Calculated properties

crystal & system & method & remark & initial mean ICOHP of intact Hf–O backbonds, surface Hf later bonded to 2 added F [eV] & bond-averaged ICOHP for intact back bonds from surface Hf with 2 added F to neighboring O, after modification [eV] \\
\hline
hydroxyl-terminated monoclinic-phase HfO$_2$(001) carrying 7.6 bridging OH groups per nm², after 7.6 OH groups per nm² were each replaced by one F & 1.05 nm² slab cell & r²SCAN+rVV10 & from a provisional projection & -4.59 & -5.00 \\